First-principles data

a Cu self-adatom on Cu(111) with 25 at.% Ti in the outermost layer was studied in RPBE (remark: not checked against measurements; the added element's arrangement is assumed), where its E_d (hopping, easiest direction) equals 0.309 eV and its barrier for replacement of a surface-layer atom by the adatom (exchange process) equals 0.575 eV. an isolated Co adatom on Ta(110) with 25% Sn in the top layer was studied in r²SCAN+rVV10 (remark: not checked against measurements; functionals disagree on its spin; the added element's arrangement is assumed), where its E_d (hopping, easiest direction) equals 0.972 eV and its barrier for replacement of a surface-layer atom by the adatom (exchange process) equals 0.774 eV. a single Mo adatom on one layer of pseudomorphic Ag on Ru(0001) was studied in RPBE (remark: not checked against measurements; the added element's arrangement is assumed), where its E_d (hopping, easiest direction) equals 0.010 eV. Within r²SCAN+rVV10, an isolated Cu adatom on Mo(110) with 25% Pd in the top layer (remark: not checked against measurements; the added element's arrangement is assumed) is found to have an E_d (hopping, easiest direction) of 0.437 eV and a barrier for replacement of a surface-layer atom by the adatom (exchange process) of 0.729 eV. Ir/Co(0001) (single adatom, 1.5% biaxial tensile strain) was studied in RPBE (remark: not checked against measurements), where its E_d (hopping, easiest direction) equals 0.152 eV. an isolated Cu adatom on W(110) with 25% Au in the top layer was studied in GGA-PBEsol (remark: not checked against measurements; the added element's arrangement is assumed), where its E_d (hopping, easiest direction) equals 0.654 eV and its barrier for replacement of a surface-layer atom by the adatom (exchange process) equals 0.531 eV.